Ti3C2P(10-11) surface (space group P63/mmc, hexagonal) by DFT (r2SCAN) => γ_surf 2.13 J/m²
zinc titanium niobium oxide (ZnTiNb2O8) (space group C2/c, monoclinic), (130)-oriented surface by DFT (r2SCAN) => γ_surf 0.91 J/m²
barium zirconium telluride (BaZrTe3) (space group Pnma, orthorhombic), (100)-oriented surface by r2SCAN+rVV10 (remark: perhaps lowered by a distortion) => γ_surf 0.55 J/m²
Nb5GaSn2 (space group I4/mcm), (101) surface by r2SCAN+rVV10 => γ_surf 2.16 J/m²
Tb-Cd compound TbCd3 (space group P63/mmc, hexagonal), (11-20)-oriented surface by DFT (r2SCAN) (remark: perhaps lowered by a distortion) => γ_surf 0.93 J/m²
Ca2Sn2As3P (space group C2), (31-1) surface by r2SCAN+rVV10 (remark: perhaps lowered by a distortion) => γ_surf 0.65 J/m²
calcium oxide (CaO3) (space group Aea2, orthorhombic), (010)-oriented surface by DFT (r2SCAN) => γ_surf 0.67 J/m²
MgTa2N3 (space group P63/mcm), (21-30) surface by DFT-LDA => γ_surf 2.88 J/m²
nickel iridium silicide (Ni3IrSi8) (space group Pm-3m, cubic), (221)-oriented surface, nonmagnetic calculation by RPBE => γ_surf 1.06 J/m²
Ti5Ge (space group Cmmm), (131) surface by DFT (r2SCAN) => γ_surf 1.87 J/m²
CdI2-type TiTe2(0001) surface by r2SCAN+D4 => γ_surf 0.15 J/m²
barium strontium titanium oxide (BaSrTi2O6) (space group P4/mmm, tetragonal), (211)-oriented surface by r2SCAN+rVV10 => γ_surf 1.49 J/m²
magnesium mercury telluride (MgHg2Te3) (space group Cc, monoclinic), (13-3)-oriented surface by DFT (r2SCAN) => γ_surf 0.22 J/m²
KSrBiWO6(112) surface (space group P42/nnm, tetragonal) by DFT (r2SCAN) (remark: perhaps lowered by a distortion) => γ_surf 0.89 J/m²
Sr-Au compound SrAu5 (space group P6/mmm, hexagonal), (10-10)-oriented surface by DFT (r2SCAN) => γ_surf 0.88 J/m²
Pd3Bi2S2 (space group C2/m), (001) surface by DFT (r2SCAN) => γ_surf 0.32 J/m²
BeCdGe2P4(101) surface (space group I-42m, tetragonal) by DFT (r2SCAN) (remark: may be polar) => γ_surf 0.95 J/m²
strontium tungsten oxide (Sr5W3O14) (space group Cc, monoclinic), (010)-oriented surface by DFT (r2SCAN) => γ_surf 0.78 J/m²
Mn-Ga-Al compound Mn3Ga2Al2 (space group C2/m, monoclinic), (31-1)-oriented surface by DFT (r2SCAN) => γ_surf 1.24 J/m²
Hf-Ru-In compound Hf4Ru5In (space group P4/mmm, tetragonal), (001)-oriented surface by DFT (r2SCAN) => γ_surf 2.01 J/m²
Ti6ON2(113) surface (space group P42/mnm, tetragonal) by r2SCAN+rVV10 => γ_surf 2.53 J/m²
Ge2TeS(100) surface (space group P21/m, monoclinic) by r2SCAN+rVV10 => γ_surf 0.20 J/m²
hafnium rhenium boride (Hf2ReB2) (space group P4/mbm, tetragonal), (111)-oriented surface by DFT (r2SCAN) => γ_surf 3.37 J/m²
Hg3TeS2(22-1) surface (space group Cc, monoclinic) by r2SCAN+rVV10 => γ_surf 0.33 J/m²